{"compound": "Pt2O3F2", "space_group": "C2/m", "method": "r²SCAN", "remark": "the magnetic order is undecided", "net magnetic moment μ [μ_B/atom]": 0.05}
{"compound": "NaBa2AuO4", "space_group": "P4/mmm", "method": "r²SCAN", "atomic volume [A^3/atom]": 16.8}
{"compound": "BaNd2UO7", "space_group": "Cmcm", "system": "temperature: 300", "method": "Boltzmann equation in PET-OMat, on a structure that the potential relaxed and DFT didn't", "isotropic average of the lattice thermal conductivity κl at 300 K from MLP-based BTE calculations [W m⁻¹ K⁻¹]": 2.66, "lattice thermal conductivity along the most conductive direction at 300 K from the Boltzmann transport equation with a machine-learned potential [W m⁻¹ K⁻¹]": 2.76, "Boltzmann-transport lattice thermal conductivity κl along the poorest-conducting direction at 300 K from a machine-learned force field [W m⁻¹ K⁻¹]": 2.54, "lattice thermal conductivity anisotropy ratio κ_max/κ_min at 300 K (BTE, machine-learned potential)": 1.09, "MLIP-BTE average κ_lat at 300 K with no isotope scattering [W m⁻¹ K⁻¹]": 2.66, "mean ratio of phonon linewidth to phonon frequency at 300 K from the Boltzmann equation with MLIP force constants [%]": 3.7}
{"compound": "Ca3Hg4Po", "space_group": "R-3m", "method": "GGA-PBEsol", "E_form [eV atom⁻¹]": -0.72}
{"compound": "HgF2·2H2O", "space_group": "C2/m", "method": "HSE", "computed direct band gap [eV]": 4.44}
{"compound": "KSrGaH6", "space_group": "F-43m", "method": "r2SCAN+rVV10", "E_form [eV atom⁻¹]": -0.15}
{"compound": "CsNH2", "space_group": "P21/m", "method": "r2SCAN+D3", "E_form [eV atom⁻¹]": -0.44, "measured": "CsNH2 (tetragonal, P4/nmm): formation enthalpy -119 kJ/mol"}
{"compound": "ClO2", "space_group": "P-1", "method": "r2SCAN+rVV10", "crystal density [g cm⁻³]": 2.46, "energy relative to competing phases [meV/atom]": 199, "crystal binding energy relative to isolated atoms [eV atom⁻¹]": 2.25}
{"compound": "Pb2SiO4", "space_group": "R3", "method": "r²SCAN", "net magnetic moment μ [μ_B/atom]": 0.00}
{"compound": "LiMgF3", "space_group": "Cmcm", "method": "r²SCAN", "E_form [eV atom⁻¹]": -3.49}
{"compound": "K4P3H7", "space_group": "R3", "method": "HSE", "computed direct band gap [eV]": 3.89}
{"compound": "LiTlI2", "space_group": "P63/mmc", "method": "r2SCAN+rVV10", "net magnetic moment μ [μ_B/atom]": 0.00}
{"compound": "HfTaTc", "space_group": "Cmcm", "method": "GGA-PBEsol", "atomic volume [A^3/atom]": 17.2}
{"compound": "CaAgI", "space_group": "P-3m1", "method": "r2SCAN+rVV10", "net magnetic moment μ [μ_B/atom]": 0.00}
{"compound": "ScNi3B2", "space_group": "Imma", "method": "r²SCAN", "degree of current spin polarization (negative when minority-spin dominated) [%]": 0.0, "lowest intraband plasma frequency over all polarization directions [eV]": 2.87, "ħω_p (largest principal component) [eV]": 4.22, "resistivity–MFP product [10⁻¹⁶ Ω m²]": 12.8, "resistivity × electron MFP, best axis [10⁻¹⁶ Ω m²]": 9.6, "ρ0λ along the worst transport axis [10⁻¹⁶ Ω m²]": 19.0}
{"compound": "YbRu2As2", "space_group": "I4/mmm", "method": "r²SCAN", "room-temperature resistivity [μΩ-cm]": 16.9}
{"compound": "IrTeI", "space_group": "P21/m", "method": "r2SCAN+rVV10", "E_form [eV atom⁻¹]": -0.22}
{"compound": "Nb4SiTe4", "space_group": "Pbam", "system": "wavelength: 633, thickness: 10", "method": "r²SCAN", "⟨ε2^inter⟩ (λ = 800–2500 nm)": 9.4}
{"compound": "ScRhCu3Zn", "space_group": "R3m", "method": "r²SCAN", "crystal density [g cm⁻³]": 8.29, "energy relative to competing phases [meV/atom]": 59, "crystal binding energy relative to isolated atoms [eV atom⁻¹]": 4.12, "N(EF) [per eV per atom]": 0.71}
{"compound": "CaAl2Si2", "space_group": "P-3m1", "method": "r2SCAN+rVV10", "crystal density [g cm⁻³]": 2.38, "crystal binding energy relative to isolated atoms [eV atom⁻¹]": 4.22, "N(EF) [per eV per atom]": 0.10}
{"compound": "Ba2HgO3", "space_group": "P-6m2", "method": "r2SCAN+rVV10", "net magnetic moment μ [μ_B/atom]": 0.00}
{"compound": "Ac2RhTl4In4", "space_group": "P4/mmm", "method": "GGA-PBEsol", "logarithmic average phonon frequency ω_log [meV]": 6.8, "defect-free London length λL [nm]": 55, "clean-limit coherence length [nm]": 5008, "λep⟨(ħω)²⟩ [meV²]": 31}
{"compound": "BaZr(BO3)2", "space_group": "R-3", "method": "HSE", "computed direct band gap [eV]": 6.06}
{"compound": "Sc2Se3", "space_group": "C2/m", "method": "r²SCAN", "net magnetic moment μ [μ_B/atom]": 0.00}